## FeMnPt3Ni in P4mm, at 4 GPa
PBEsol results
remark: not the ground state; doubtful
magnetocrystalline anisotropy (positive for an easy axis): 0.284 meV/atom
magnetocrystalline anisotropy per volume (positive for an easy axis): 3.498 MJ/m³

## CoAu5 in P4/mmm, +0.75% biaxial strain in the (001) plane
PBEsol results
remark: doubtful
magnetocrystalline anisotropy (positive for an easy axis): 0.028 meV/atom
magnetocrystalline anisotropy per volume (positive for an easy axis): 0.283 MJ/m³

## FeCoCaGe₂ in I4̄m2, #119, in the CaIrFeGe₂ lattice
PBEsol results
remark: doubtful
magnetocrystalline anisotropy (positive for an easy axis): -0.040 meV/atom

## AuNiCr₂ in P4/mmm, #123
PBEsol results
remark: doubtful
magnetocrystalline anisotropy (positive for an easy axis): 0.106 meV/atom
magnetocrystalline anisotropy per volume (positive for an easy axis): 1.326 MJ/m³

## PdNi2 in P-3m1
LDA results
remark: doubtful
magnetocrystalline anisotropy (positive for an easy axis): 0.095 meV/atom
magnetocrystalline anisotropy per volume (positive for an easy axis): 1.303 MJ/m³

## ZnPt₂Fe in P4/mmm, #123, -1.2% (001) biaxial strain
PBEsol results
remark: doubtful
magnetocrystalline anisotropy (positive for an easy axis): 0.195 meV/atom
magnetocrystalline anisotropy per volume (positive for an easy axis): 2.301 MJ/m³

## In₃Ir₄Fe in P4/mmm, #123, +2.4% (001) biaxial strain
LDA results
remark: doubtful
magnetocrystalline anisotropy (positive for an easy axis): 0.327 meV/atom
magnetocrystalline anisotropy per volume (positive for an easy axis): 3.381 MJ/m³

## RhCo₂Fe in I4̄m2, #119
LDA results
remark: doubtful
magnetocrystalline anisotropy (positive for an easy axis): -0.086 meV/atom
magnetocrystalline anisotropy per volume (positive for an easy axis): -1.285 MJ/m³
orbital moment of the most magnetic element: 0.052 μB

## AgPd₂Cr in P4/mmm, #123, pressurized to 4 GPa
PBEsol results
remark: doubtful: the k-mesh, or the interpolation on it, may be too coarse
magnetocrystalline anisotropy (positive for an easy axis): 0.000 meV/atom
magnetocrystalline anisotropy per volume (positive for an easy axis): 0.005 MJ/m³

## MgFe₂MnN in P4/mmm, #123, -1% (001) biaxial strain
PBEsol results
remark: doubtful
magnetocrystalline anisotropy (positive for an easy axis): -0.027 meV/atom
magnetocrystalline anisotropy per volume (positive for an easy axis): -0.411 MJ/m³

## PtCoMnTi in Pmmm, #47
LDA results
remark: doubtful
magnetocrystalline anisotropy (positive for an easy axis): 0.292 meV/atom
magnetocrystalline anisotropy per volume (positive for an easy axis): 3.788 MJ/m³
orbital moment of the most magnetic element: 0.072 μB

## FeMn₄Hf₅ in P4/mmm, #123
PBEsol results
remark: doubtful
magnetocrystalline anisotropy (positive for an easy axis): -0.024 meV/atom
magnetocrystalline anisotropy per volume (positive for an easy axis): -0.260 MJ/m³